We ran rev-vdW-DF2//r2SCAN+rVV10 on trimethylaluminium adsorbed on a full inhibitor layer of acetic acid (bound by AcOH + OH* → C2H3O2* + H2O; 5.4 per nm²), less one molecule per cell, on a-Al2O3 with a surface OH coverage of 7.2 per nm² (simulation cell cross-section 1.11 nm²) (remark: not checked against measurements; one patch of a glass that a learned potential made; the reference layer relaxed to a lower form; the slab has a lower form) and found that its molecular adsorption energy (negative if bound) is -1.25 eV.
We ran r2SCAN+rVV10 on thiophene adsorbed on bare Ge(100), with buckled dimers (p(2×2)) (intact molecule, surface coverage 0.78 nm^-2) and found that its length of the shortest adsorbate-to-surface C-Ge bond is 2.05 Å, its largest change in d(C–C) from the free to the adsorbed molecule is 0.117 Å and its largest S-C bond length change upon adsorption is 0.110 Å.